First-principles data

Formula & System & Functional & Remark & Result \\
\hline
AlN(10-10), with one NH2 on each top Al and one H on each top N & C atom (in C5H5Mg; bonded to H, 2 C and Mg; one of 3 alike) of the adsorbed product of the step N-H* + MgCp2 → N-Mg(C5H5)* + CpH, coverage 1.08 per nm² & r2SCAN ΔSCF on r2SCAN+rVV10 geometries & not checked against measurements; the product may have lower forms & C 1s binding energy minus that of C bonded to H, 2 C and Mg in gaseous MgCp2 -1.46 eV; initial-state component of the C 1s core-level binding energy shift, referenced to C bonded to H, 2 C and Mg in isolated gas-phase MgCp2 -0.43 eV; final-state part of the C 1s XPS binding-energy shift relative to C bonded to H, 2 C and Mg in isolated MgCp2 -1.03 eV \\
Pd_3 on OH-covered monoclinic HfO2(-111) (terminal OH: 2.3 nm⁻², bridging OH: 2.3 nm⁻²) & unreacted with the surface & GGA-PBEsol & the same calculation in r2SCAN+rVV10 missed its lab check & flat-lying to heaped or upright conversion energy -0.05 eV \\